Computed values

formula  symmetry  system  theory  result
CdHg₂Zn₂Se₅  I4̄m2, no. 119  +1% biaxial strain in the (001) plane  r2SCAN+SOC  energy relative to the unstrained structure 0.853 meV/atom; average in-plane stress (tensile positive) 0.514 GPa
Mg₂La₂Au₂Si₃Ge  C2, no. 5  -  r2SCAN  cell volume per atom 20.3 Å^3/atom